protolytic elimination of CH₄ from W(CH₃)₄(OH)₂ + H₂O to form W(CH₃)₃(OH)₃ in the gas phase / r2SCAN-D4//ωB97X-D3(BJ) (remark: the same calculation in ωB97M-V missed its lab check on activation energies) / singlet TS enthalpy relative to isolated reactants (T = 298 K) 40.0 kJ mol⁻¹
the gas-phase abstraction Ga(C2H5)3 + NH2 → Ga(CH3CH)(C2H5)2 + NH3 / ωB97M-V//ωB97X-D3(BJ) (remark: this method missed its lab check on activation energies) / 298 K activation enthalpy for the doublet channel measured from the separated-reactant asymptote -13.7 kJ mol⁻¹
gas-phase reaction CH2CCHNH2 → CHCCHNH + H2 / PBE0-D3(BJ) (remark: the same calculation in ωB97M-V missed its lab check on main-group barriers) / one-step enthalpy of activation, 298 K 297.2 kJ mol⁻¹ / single-step activation entropy at 298 K and 1 bar -14 J/(mol K)